Computed values

Mg at the Σ3 (112)[1-10] symmetric tilt grain boundary in bcc W, one solute atom per 0.74 nm² by GGA-PBEsol (remark: the same calculation in r2SCAN missed its lab check) -> lowest segregation energy, referenced to a substitutional site in bulk W (negative values favour segregation) -0.04 eV